| compound | symmetry | system | functional | remark | result |
|---|---|---|---|---|---|
| yttrium nickel fluoride YNiF5 | C2/c | - | r²SCAN+rVV10 | not the ground state; doubtful | hole effective mass mh* harmonically averaged over directions 7.886 m₀ |
| lanthanum bismuth oxide La2BiO2 | I4/mmm | point defect S_O, substituted fraction x = 1/10 | r2SCAN meta-GGA | doubtful | substitution energy E_sub 4.11 eV |